First-principles data

rev-vdW-DF2//r²SCAN+rVV10 gives the etch step H2O2(g) → H2O (near the surface, with no covalent bond to it) + O (on a further Si), with the surface's Si-Si parted, and Si-H formed (the first reaction of H2O2 near the Si-Si back bond of (*Si)3Si(OH)) on (111)-oriented silicon in which every top surface atom carries one H atom (1.15 nm² surface cell) (remark: r2SCAN+rVV10 missed its lab check on barriers; another bond may react more easily) an activation energy from the adsorbed state of 0.57 eV, a transition-state energy relative to the separated reactants of 0.15 eV and a reverse barrier of 3.30 eV.

DD-r²SCAN predicts that the S–vacancy complex (SO–VO) in monoclinic HfO2 (at O sites with 3 Hf neighbors (average 2.08 Å) and 3 Hf neighbors (average 2.08 Å), spin moment 1 μB in the -1 charge state and 0 μB in the -2 charge state) (remark: it has rearranged away from the named sites; one charge is never the lowest (negative U)) has a double acceptor level (−1/−2) above E_v of 5.92 eV and a double acceptor level (−1/−2) below E_c of 0.66 eV.

DFT (r2SCAN) predicts that an O atom (bonded to 1 Ga and 2 Zn at 1.80 to 2.00 Å) in a-InGaZnO (In:Ga:Zn = 1:3:6) (undefected host, quenched structure no. 6) (remark: such values missed their lab check; a learned potential made the glass) has an electric quadrupole coupling constant C_Q of the O-17 nucleus of 4.22 MHz and an EFG tensor asymmetry of 0.63.

hybrid DFT (HSE06) predicts that the C–Hf complex (CSi–HfSi) in β-Si3N4 (P63/m, No. 176) (energetically preferred configuration in each charge state) (remark: not checked against measurements) has a defect relaxation volume in charge state +1 at E_F = E_VBM of 6.8 Å3 and a relaxation volume for q = +1, E_F at the CBM of 9.0 Å3.

HSE06+rVV10 on r²SCAN+rVV10 geometries gives free-standing monolayer 1H-MoS2 at 2% biaxial tension with two S vacancies, one in each face and as close as possible, plus one adsorbed Pt atom (remark: not checked against measurements; the top is a crossing of two electronic states; leaving the opening costs more) a cross-layer diffusion barrier starting at the landing site of 1.19 eV.

HSE06-D3(BJ)//r²SCAN+rVV10 predicts that the etch step (*CH2)SiF3 + HF(g) → *CH3 + SiF4(g) (HF breaking the last Si-C back bond) on single-silanol-terminated (101) surface of α-cristobalite SiO2 with a hydroxyl density of 4.9 nm⁻² (1.63 nm² surface cell) (remark: not checked against measurements) has a reactant adsorption energy (negative if bound) of -0.58 eV, a ΣE(isolated products) − ΣE(isolated reactants) of -0.93 eV, a final-state energy relative to the separated reactants (products still adsorbed) of -1.15 eV and an E_des of the gaseous product of 0.21 eV.

DFT (PBEsol) gives Co/Rh(111) (single adatom, 1.5% biaxial compression) (remark: not checked against measurements) a lowest hopping diffusion barrier of 0.171 eV.

HSE06 on r²SCAN+rVV10 geometries predicts that wurtzite AlN with substitutional Mg on 12.5% of cations, charge-compensated by N vacancies on 4.17% of the N sublattice (zero stress, one Al42Mg6N46 SQS supercell, coherent switching path through the planar layered-hexagonal structure) (remark: not checked against measurements) has a ΔE_sw (switching barrier) of 148.8 meV per formula unit.

hybrid DFT (HSE06) predicts that an O vacancy near the interface of orthorhombic Hf0.5Zr0.5O2(100) on amorphous Al2O3 (0.1 Å into the orthorhombic Hf0.5Zr0.5O2 from interface 2, at a site bonded to 1 Al + 1 Hf + 1 Zr) (remark: one site in one model; this method missed its lab check) has an effective correlation energy U_eff at charge state +1 of -0.67 eV.

DD-PBE0 on r²SCAN geometries gives an extra Rh atom in borophosphosilicate glass at a 3:2:14 ratio of B to P to Si (mean over the most stable site of each cell) (remark: not checked against measurements; the glass is a bond-switching model) a triple donor level (+3/+2) above E_v of 0.67 eV, a double donor level (+2/+1) above E_v of 3.15 eV, a donor level (+1/0) above E_v of 6.78 eV and an acceptor level (0/−1) above E_v of 6.81 eV.

r²SCAN + Landauer transport gives a CsCl-type RuAl bicrystal with Mn-for-Al substitution at its Σ5 (210)[001] symmetric tilt boundary (2.51 at/nm² of solute) (remark: this method missed its lab check on pure metals' clean boundaries; what a magnetic solute adds depends strongly on the functional; may not be converged) an impurity-induced excess boundary resistance (resistance × area) of 0.17 fΩ m², a RA of 1.98 fΩ m², an average electron reflection coefficient of 72.6 % and a Landauer–Büttiker conductance per unit area of 0.3663 ×10¹⁵ S/m².

DFT (r2SCAN) gives polar orthorhombic (Pca21) Hf0.25Zr0.75O2 with Mg on 6.25% of the cation sites and compensating vacancies on 3.12% of the O sites (stress-free, one quasi-random Zr23Hf7Mg2O62 cell, uniform polarization reversal with the polar and spacer layers swapping roles) (remark: not checked against measurements) a ΔE_sw (switching barrier) of 45.3 meV per formula unit, a total energy change on polarization reversal with the dopant configuration frozen of 35.6 meV per formula unit and a half the switched polarization along c of 43.2 μC cm⁻².

r²SCAN on HSE06 geometries gives Li on Ga's site next to interstitial Li in wurtzite GaN (P63mc) (charge +1, spin 1, about Cs symmetry, nucleus: Ga with 4 N at 1.93 to 1.94 Å, 1.94 Å from the atom with the most spin) a ⁶⁹Ga quadrupole coupling constant of 12.1 MHz and a Voronoi spin population of the atom of -0.008 electrons.

hybrid DFT (HSE06) gives O vacancy with added N near the amorphous Al2O3/amorphous InGaZn4O7 interface (2.2 Å from interface 1 on the amorphous InGaZn4O7 side) (remark: one site in one model; a metastable level; the glass itself may hold the carrier; the defect moves or rebonds away from this site; includes a wider rearrangement of the stack; this method missed its lab check) a (+4/+3) charge transition level above the a-InGaZn4O7 VBM of 1.79 eV.

PBEsol on HSE06 geometries predicts that an O vacancy (charge 0; 1.4 Å into the amorphous SiO2 from the interface; nearest its centre are Si at 1.4 Å, Si at 1.4 Å and O at 2.2 Å) in a stack of SiO2/GaN(1-100) stack (remark: atoms' shifts narrowly missed their lab check; one small model of the interface) has an initial-state O 1s core-electron binding energy shift (ΔCEBE) induced by the defect on one atom lying 2.7 Å from its centre, the 2nd of 3 classes at that radius from highest to lowest value of -0.04 eV, a defect-induced O 1s BE shift without final-state effects (one atom 2.7 Å from the defect center, maximum signed value of the 3 site types there) of 0.14 eV, a defect-induced initial-state ΔE_B(N 1s) for one atom at a distance of 2.8 Å from the defect center of -0.04 eV, a defect-induced initial-state ΔE_B(Si 2p) for one atom at a distance of 2.9 Å from the defect center of 0.08 eV, a defect-induced initial-state ΔE_B(Ga 2p) for one atom at a distance of 3.2 Å from the defect center of -0.06 eV and a defect-induced initial-state ΔE_B(O 1s) for one atom at a distance of 3.4 Å from the defect center of 0.00 eV.

LAK on r²SCAN geometries predicts that an O atom (bonded to 3 In; 3.76 Å from the defect) at an O vacancy holding one H (charge -1; as H on metal; the missing O was bonded to 2 In, 1 Ga and 1 Zn; nearest metals Zn at 2.0 Å, In at 2.2 Å, In at 2.3 Å, Ga at 2.5 Å and Ga at 3.3 Å) in a-InGaZnO (In:Ga:Zn = 4:1:1) (remark: such values missed their lab check; a learned potential made the glass; it may ionize in a larger cell; metals trap two of the electrons, and in HSE06 such forms are almost never as stable as charge +1) has an electric quadrupole coupling constant C_Q of the O-17 nucleus of 4.68 MHz.

r²SCAN ΔSCF on r²SCAN+rVV10 geometries predicts that a C atom (bonded to O and Co; one of 2 alike) of intact adsorbed CoCp(CO)2 on bare Al(111) (coverage 0.91 per nm²) (remark: its lab check passed, but had no case like this; partly dissociated, with a bond stretched by over 18%) has a C 1s binding energy (referenced to the Fermi level, calibrated to one measured line) of 286.15 eV.

DFT (r2SCAN) gives Bi on Si's site in TiSi2 (Fddd) a Bader charge on Bi of -0.43 e, an atomic magnetic moment of bismuth of 0 Bohr magnetons, a relaxation volume of 14.3 Å3, a shortest Bi-Ti interatomic distance of 2.65 angstrom and a shortest Bi-Si interatomic distance of 2.74 angstrom.

DFT (r2SCAN) predicts that a Ga atom (bonded to 5 O; 3.87 Å from the defect) at an O vacancy holding one H (charge +1; as H on metal; the missing O was bonded to 2 In and 1 Zn; nearest metals In at 2.1 Å, Zn at 2.5 Å, Zn at 2.6 Å, In at 2.7 Å and Zn at 3.2 Å) in a-InGaZnO (In:Ga:Zn = 2:1:2) (remark: not checked against measurements; a learned potential made the glass; without the cell's charged background, about 0.2 eV higher per unit of positive charge; with the core hole its sign may differ) has an initial-state gallium 1s core-electron binding energy minus its mean value in the film without defects of -0.31 eV and an initial-state Ga 1s core-level binding energy shift relative to the same atom in the defect-free structure of -0.16 eV.

RPBE ΔSCF on r²SCAN+rVV10 geometries gives a Mo atom (in ClMoO2; bonded to 2 O and Cl, and to Ni of the surface) of the adsorbed product of the step MoO2Cl2 → MoO2Cl* + Cl* on clean Ni(111) surface (1.20 nm⁻² coverage) (remark: its lab check passed, but had no case like this; its calibration, in a metal, may not carry over; the product may have lower forms; less sure for a transition metal in a compound) a Mo 3d5/2 binding energy (referenced to the Fermi level, calibrated to one measured line) of 229.36 eV.

r²SCAN+rVV10//rev-vdW-DF2 gives Mo(PhEt)2 adsorbed on Mo(321) precovered with 0.6 PhEt per nm² (1.67 nm² cell, PhEt: ethylbenzene) (remark: the same calculation in rev-vdW-DF2 missed its lab check on clean surfaces; an adsorbate's ring lies on the surface, and has nearly left its metal) an adsorption energy (negative values indicate binding) of -6.13 eV and an adsorption energy difference from the bare surface (positive if weaker) of 0.25 eV.

HSE06 + one-dimensional multiphonon theory predicts that the Si–O complex (Si_C–O_i) in 4H-SiC (C_k site, net magnetic moment 1 μB when the charge is +1 and 0 μB when it is 0) (remark: one charge is never the lowest (negative U); other routes probably dominate; such values missed their lab check badly, and real capture can be far faster) has a direct multiphonon electron capture cross-section at 300 K, charge state +1 of 1e-18 cm², a direct multiphonon electron capture cross-section at 150 K, charge state +1 of 3.8e-19 cm², a direct multiphonon electron capture cross-section at 450 K, charge state +1 of 3.2e-18 cm², a C_n (300 K, direct multiphonon capture, defect charge q = +1 before capture) of 2e-11 cm³/s and a thermal activation energy of σ_n near 300 K, electron capture at q = +1 of 0.06 eV.

PBEsol on HSE06 geometries gives Os on the Al site (OsAl) in α-Al2O3 (R-3c, No. 167) (charge -2, spin 1/2, about C1 symmetry, nucleus: Os with 6 O at 2.08 to 2.39 Å, part of the defect and with the most spin) (remark: transition-metal guests' couplings missed their lab check; this charge is never the stable one; the orbital term is left out, and may be large; the isotropic part lacks core polarization) a b(¹⁸⁹Os) (with A∥ = a + 2b) of 51.7 MHz.

hybrid DFT (HSE06) gives interstitial O near the Al2SiO5/GaN(0001) interface (d = 1.3 Å into a-Al2SiO5 from interface 2 (GaN N face (000-1) / Al2SiO5), 2×Al + 1×Si in the +2 state, 3×Al in the -2 state) (remark: one site in one model; its depth differs with its charge) a total spin magnetic moment (q = -2) of 0.00 Bohr magnetons, a shortest interatomic distance from the O atom to a bonded neighbour, Al, charge state -2 of 1.794 angstrom and an intrinsic atomic orbital charge, O atom, q = -2 of -0.91 e.

r²SCAN+rVV10 predicts that a zero-bias MIM junction of FE HfO2(001) (Pca2_1) with Mo(110) on both sides (8 cation planes thick, bcc Mo strained to fit the film, abrupt single-domain model, polarization counted from cubic fluorite, with 1/2 O removed for each outermost cation at its top interface, polarized toward the top interface, planes counted from the interface that the polarization points away from) (remark: not checked against measurements) has an electronic density of states D(E_F) in cation layer 1 of 0.11 per eV per cation, an electronic density of states D(E_F) in cation layer 2 of 0.0070 per eV per cation, an electronic density of states D(E_F) in cation layer 3 of 0.00040 per eV per cation, an electronic density of states D(E_F) in cation layer 4 of 3.8e-05 per eV per cation, an electronic density of states D(E_F) in cation layer 5 of 0.00014 per eV per cation and an electronic density of states D(E_F) in cation layer 6 of 0.0022 per eV per cation.

r²SCAN with HSE06 band edges gives C on the Al site (CAl) in ordered AlSb0.125As0.875 (F-43m, No. 216) (ordered alloy, 16e, local environment 3As+1Sb, average bond 2.49 Å) (remark: this method missed its lab check on levels) a ZPL (h⁺ capture at q = 0) of 1.15 eV, an E_rel (h⁺ capture at q = 0) of 0.12 eV, a ⟨ħω⟩ (h⁺ capture, initial q = 0) of 36 meV, a lower limit of the Huang-Rhys parameter for hole capture at q = 0 of 3.2, a classical hole capture barrier from the configuration coordinate diagram (initial charge 0) of 2.31 eV and an emission FWHM at 300 K for hole capture in charge state 0 of 0.20 eV.

r²SCAN ΔSCF on r²SCAN+rVV10 geometries predicts that a surface O atom (bonded to H and 3 In; donating an H bond to O; 0.9 Å below the adsorbate-free surface's top heavy atom) beside reacted acetylacetone (enol) (split into C5H7O2 (on In) and H (on O)) on fluorinated (111) face of bixbyite-structured In2O3 carrying 3.4 bridging fluorine atoms per square nanometer (0.56 nm⁻² coverage) (remark: its lab check passed, but had no case like this; other products may be lower) has an O 1s core ionization energy (relative to the vacuum level of the surface with no adsorbate, calibrated using one experimental peak) of 537.53 eV, an O 1s binding energy shift relative to the substrate peak of 2.14 eV, an O 1s CLS in the initial-state approximation, relative to the substrate peak of 1.26 eV and a relaxation contribution to the O 1s chemical shift with respect to the substrate peak of 0.88 eV.

HISS predicts that a Si dangling bond (backed by three Si) with added Cl near the interface of SiO2 on Si0.75Ge0.25(001) strained to Si (0.8 Å into the Si0.75Ge0.25 from interface 2) (remark: one site in one model; shallow levels aren't counted; a lower structure may be missing) has a stable charge state across the Si0.75Ge0.25 band gap of 0.00 e.

HSE06 on r²SCAN geometries predicts that an O atom (bonded to 1 In, 1 Ga and 2 Zn; 2.71 Å from the defect) at an O vacancy holding two H (charge +2; as one H on metal and a hydroxyl; the missing O was bonded to 3 In and 1 Zn; nearest metals In at 2.0 Å, Zn at 2.3 Å, In at 2.4 Å, In at 2.8 Å and Zn at 2.8 Å) in a-InGaZnO (In:Ga:Zn = 2:1:3) (remark: such values missed their lab check; a learned potential made the glass) has an electric quadrupole coupling constant C_Q of the O-17 nucleus of 2.38 MHz.

ωB97M-V/C-PCM//B3LYP-D4 with no outer waters and a literature proton hydration energy predicts that the formation of the [Sn(C2H3O2)(OH)4(H2O)]⁻ anion by H⁺ release from aqueous [Sn(C2H3O2)(OH)3(H2O)2] (ligand, in any protonation state: acetate) (remark: the same calculation in ωB97M-V/SMD missed its lab check) has a pKa value at 25 °C of 2.0.

r²SCAN+rVV10 with HSE06 band edges gives P on the Mg site (PMg) in ordered Mg0.75Cd0.25Te (P-43m, No. 215) (alloy with ordered site occupancies) (remark: such peaks were too low in GaN) a peak photon energy emitted if hole capture by the 0 charge state is radiative of 0.76 eV.

PBEsol on rescaled r²SCAN geometries predicts that a free-standing [110] NW (diameter 0.87 nm) of Mo3Si (Pm-3n, No. 223) (28 atoms/cell, cell formula Mo21Si7) (remark: this method missed its lab check on elements' work functions) has a Φ of 3.85 eV.